Calculated properties

crystal  space group  case  theory  remark  result  experiment
RbAu2Ga  Pmna  -  r2SCAN  -  volume 26.0 Å³ per atom  -
MgCa2Sr6Te9  P-3m1  -  r2SCAN  -  density 4.66 g/cm³; energy above competing phases 30 meV/atom; cohesive energy 3.94 eV/atom  -
Ni4Co  I4/m  -  r2SCAN  -  largest atomic moment 2.01 μB; magnetisation 1.05 T; size of the spin polarisation at Fermi level 77 %; lead of parallel spins over the best other order 82 meV per magnetic atom  Ni0.8Co0.2 (alloy, fcc, Fm-3m): saturation magnetisation = 0.91 T
Ga2La2Te  R-3m  spin-orbit: if heavy  the Boltzmann equation for a metal (on r²SCAN's electron-phonon coupling, with PBEsol's spin-orbit correction)  -  phonon-limited resistivity at 300 K 55.04 μΩ cm; phonon-limited resistivity at 300 K along the best direction in r2SCAN, with any correction for spin-orbit coupling 51.69 μΩ cm; ratio of the highest to the lowest resistivity by direction in r2SCAN, with any correction for spin-orbit coupling 1.10; mean free path of electrons at 300 K in r2SCAN, with any correction for spin-orbit coupling 11.6 nm; Drude lifetime of the electrons at 300 K in r2SCAN, with any correction for spin-orbit coupling 23.1 fs; resistivity at 300 K of a square wire 8 nm wide in r2SCAN, with any correction for spin-orbit coupling 121.0 μΩ cm  -
Al2MgS4(110)  Fd-3m  -  r2SCAN  may be polar  surface energy 0.79 J/m²  -
IrCoSe3  P2_1/c  -  HSE06  -  calculated least direct gap 0.69 eV  -
BiPb3In(201)  Cm  -  r²SCAN+rVV10  -  surface energy 0.49 J/m²  -
Pb7Bi4Te11Se2  P-3m1  -  HSE06  -  calculated least direct gap 0.70 eV  -